Simulation summary

DFT (r2SCAN) predicts that HfP₆Y₅ [C2/m] has a permittivity at 633 nm (ε1) of 11 and a permittivity at 633 nm (ε2) of 9.3.
DFT (r2SCAN) gives AgBiIn₄ [C2/m] a permittivity at 633 nm (ε1) of -31 and a permittivity at 633 nm (ε2) of 25.
DFT (r2SCAN) gives Au₆BaCa₂ [Immm] a permittivity at 633 nm (ε1) of 0.64 and a permittivity at 633 nm (ε2) of 16.
DFT (r2SCAN) predicts that BiHf₅ [Cmmm] has a permittivity at 633 nm (ε1) of 0.59 and a permittivity at 633 nm (ε2) of 21.
r2SCAN+rVV10 gives Sb₅Se [Imm2] a permittivity at 633 nm (ε1) of -29 and a permittivity at 633 nm (ε2) of 26.
DFT (r2SCAN) predicts that SrIr4Si2 [P42/mnm] has a permittivity at 633 nm (ε1) of 9.3 and a permittivity at 633 nm (ε2) of 21.
DFT (r2SCAN) predicts that InMgSr₄ [P4/mmm] has a permittivity at 633 nm (ε1) of -7.0 and a permittivity at 633 nm (ε2) of 5.8.
DFT (r2SCAN) gives Ag₄CaMg [C2/m] a permittivity at 633 nm (ε1) of -14 and a permittivity at 633 nm (ε2) of 8.2.